compound; space group; system; functional; remark; result
YAuSnSeS2; Cmcm; -; r2SCAN+rVV10; -; "field gradient Vzz (Au) -42.1 ×10²¹ V/m²; field gradient's asymmetry (Au) 0.10; quadrupole coupling size (Au) 557 MHz; highest NQR line (Au) 279 MHz"
CaAg2Au2; I4/mmm; -; r2SCAN; -; "field gradient Vzz (Au) -31.8 ×10²¹ V/m²; field gradient's asymmetry (Au) 0.00; quadrupole coupling size (Au) 421 MHz; highest NQR line (Au) 211 MHz"
ScCo4Ga3; P4/mmm; -; r2SCAN+SOC; -; orbital moments (spins along a, Co) 0.041 μB
Mg2NiAuN; P4/mmm; -; r2SCAN; -; "field gradient Vzz (Au) -8.24 ×10²¹ V/m²; field gradient's asymmetry (Au) 0.03; quadrupole coupling size (Au) 109 MHz; highest NQR line (Au) 54.5 MHz"
cuprous oxide; P21/m; -; HSE06+SOC; -; "undoped Seebeck coefficient (300 K) -380 μV/K; undoped Seebeck coefficient (600 K) -215 μV/K; undoped Seebeck coefficient (900 K) -158 μV/K"
La6OsCl11; C2/m; -; r2SCAN+rVV10; -; net moment 0.0 μB/atom
WNiPt2; Pmmm; -; r2SCAN; -; field gradient's asymmetry (W) 0.51
CoCu; R-3m; -; r2SCAN+SOC; -; "magnetic anisotropy constant 0.13 MJ/m³; magnetic anisotropy energy 0.018 meV per magnetic atom"
Pt2CuAu6; C2/m; -; r2SCAN; -; "field gradient Vzz (Pt) -2.45 ×10²¹ V/m²; field gradient's asymmetry (Pt) 0.76"
AgMgPO4; I-4; -; r2SCAN; -; "rms displacement at 298 K (O, c) 0.130 Å; rms displacement at 298 K (O, perpendicular to c) 0.114 Å"
antiperovskite Ca3SnO; Pm-3m; -; r2SCAN+SOC; The undoped crystal's own electrons and holes change the coefficient by 10 μV/K or more up to 10¹⁸ per cm³ at 300 K, up to 10¹⁹ at 600 K and up to 10¹⁹ at 900 K, and the second set's often at heavier doping and lower temperature too. Those values hang on the gap, and on giving electrons and holes the same relaxation time. r2SCAN usually makes a gap too narrow. HSE06 gives these bands a gap of 0.23 eV; "undoped Seebeck coefficient with scattering by density of states (300 K) 29 μV/K; undoped Seebeck coefficient with scattering by density of states (600 K) 22 μV/K; undoped Seebeck coefficient with scattering by density of states (900 K) 21 μV/K"
Sc4MnGa3; R-3m; -; r2SCAN; -; "spin wave stiffness 527 meV Å²; exchange stiffness 4.0 pJ/m"
Bi3SbO7; P-1; Cr_{Sb}, Wyck. 1a, frac. coords. 0 0 0, most defect-favoring growth limit; r2SCAN with HSE06 band edges; -; formation energy with Fermi level at valence band top (charge +1) 0.31 eV
TiMnCoRh; F-43m; -; r2SCAN; -; bulk over shear modulus 2.74
chalcopyrite ZnSiSb2; -; Tm_{Zn}; r2SCAN+rVV10 with HSE06 band edges; 4f levels left out; transition level below conduction band (+1/0) 0.49 eV
vanadium diantimonide; I4/mcm; -; r2SCAN+SOC; -; orbital moments (spins along a, V) -0.002 μB
beta-silver metavanadate; Cm; Mo_{V}, 2a site (0.42, 0, 0.64), in equilibrium with the host's decomposition products; r2SCAN with HSE06 band edges; -; formation energy with Fermi level in mid gap 0.17 eV
ordered Mg0.25Cd0.75O; P-43m; Mg_{Cd}, at the allowed chemical potentials that minimize its formation energy; r2SCAN with HSE06 band edges; -; "formation energy with Fermi level at valence band top (charge +1) 0.12 eV; formation energy with Fermi level at valence band top (charge 0) 0.20 eV"
MgMn2Ga2; P4/mbm; -; r2SCAN+SOC; -; "magnetic anisotropy constant 0.13 MJ/m³; magnetic anisotropy energy 0.031 meV per magnetic atom; magnetic anisotropy field 0.31 T; magnetic hardness parameter 0.40; bound on the energy product 172 kJ/m³"
CoMn2Se4; C2/m; -; r2SCAN+SOC; -; "orbital moments (spins along [0.39 0 1], Co) 0.055 μB; orbital moments (spins along [0.39 0 1], Mn) 0.023 μB; orbital moments (spins along b, Mn) 0.024 μB"
Ba4PdI4; C2/m; -; r2SCAN+rVV10; -; net moment 0.0 μB/atom
Rb2BiMoO4(PO4); Ibca; at 300 K; r2SCAN; -; "four phonon percent of heat carrying phonons scattering 16; tunnelling percent of conductivity 42"
orthorhombic Cu3Sn(100)/SiO2(101) [P41212]; -; -; r2SCAN+rVV10; -; interface dipole 0.34 eV
scandium metaphosphate; Cc; -; r2SCAN; -; "rms displacement along one axis at 0 K (Sc) 0.042 Å; rms displacement along one axis at 0 K (P) 0.042 Å; rms displacement along one axis at 0 K (O) 0.062 Å"
Li2PbIrO6; R3; -; r2SCAN; -; sizes of spin moments (with spin-orbit coupling, Ir) 0.92 μB
LiMnPu2O8; Cmmm; -; r2SCAN; -; "nearest neighbours (Mn–O) 1.85 Å; nearest neighbours (Pu–O) 1.91 Å; nearest neighbours (Li–O) 1.96 Å"
CrAgAl2; P4/mmm; -; r2SCAN+SOC; -; "orbital moments (spins along c, Cr) -0.004 μB; orbital moments (spins along a, Cr) -0.006 μB"
Pd5Au; C2/m; -; r2SCAN; -; "spin wave stiffness 687 meV Å²; exchange stiffness 5.1 pJ/m"
InVO4; Cmcm; O vacancy, site 8f at 0 0.25 0.05, in the growth that favours it most; r2SCAN with HSE06 band edges; -; formation energy with Fermi level in mid gap 1.51 eV
Ba2GeS4; Pnma; holes in the valence band; HSE06+SOC; -; highest power factor over relaxation time (with a coefficient of at least 100 microvolt per K, 300 K) 14 ×10¹⁰ W/(m K² s)
La6Ir2Te3Se; C2/m; Mössbauer signal from 193Ir nuclei; r2SCAN+rVV10; -; "quadrupole splitting (Ir) 2.42 mm/s; field gradient Vzz (Ir) 15.0 ×10²¹ V/m²; field gradient's asymmetry (Ir) 0.51"
Ca2RhIr3Ge4; P-4m2; -; r2SCAN; -; field gradient Vzz (Rh) 3.40 ×10²¹ V/m²